[r2SCAN + Kubo-Greenwood on PBEsol geometries] ruthenium aluminide (RuAl) (Pm-3m), random distribution of interstitial hydrogen, 2.8 per 100 lattice sites, atoms at rest, averaged over directions (remark: not checked against measurements): residual resistivity ρ_0 = 2.2 uOhm cm, concentration-normalised residual resistivity of the defects = 0.78 μΩ cm per % of sites
[LC-ωPBE-D3(BJ)/SMD//B3LYP-D4] the aqueous reaction H3PO4 + Si(OH)(OSiH3)2(NHSiH3) → SiH3(NH2) + Si(OH)(OSiH3)2(OP(O)(OH)2), undissociated molecules at 1 mol/L in pure water, no explicit solvent (remark: checked against only a few measurements): free energy of reaction ΔG_r (T = 25 °C) = -30.9 kJ/mol
[CCSD(T)//ωB97X-D3(BJ)] gas-phase electron-impact dissociative ionization Si2H5Cl + e⁻ → SiH2ClSiH2⁺ (rearranged) + H + 2e⁻, parent molecule: chlorodisilane (remark: not checked against measurements): minimum energy thermochemically required for the reaction at 0 K = 11.03 eV
[RPBE] θ-CuAl2 symmetric tilt grain boundary (101)[010] with substitutional Zn on Al sites, 1.08 solute atoms per nm² (remark: not checked against measurements; a lower structure of the clean boundary exists): minimum E_seg with respect to an equivalent bulk CuAl2 site (negative if bound) = -0.18 eV